Computed values

* BiAsTe in Pnma: r2SCAN electron effective mass 0.33 electron masses
* PbSnSeTe in Pmm2, ε_biax = +1.2% in the (001) plane: r2SCAN volume 31.9 Å³ per atom
* Y2Mn3CoPb4 in P-4m2: PBEsol+DMFT (remark: not the ground state) largest lasting moment of a d shell in the paramagnet 3.729 μB, largest instantaneous moment of a d shell 3.833 μB
* CaAuO2 in Cmmm: SevenNet-0 (machine-learned potential) volume 14.5 Å³ per atom